First-principles data

HSE06 hybrid DFT gives defect complex of Cu_In and H near the interface of amorphous HfO₂ on amorphous In₂O₃ (3.2 Å into the a-In₂O₃ from interface 1) (remark: one site in one model; a metastable level; the glass itself may hold the carrier; includes a wider rearrangement of the stack; its depth differs with its charge; not checked against measurements) a transition level above valence band of amorphous In2O3 (+2/+1) of 1.18 eV.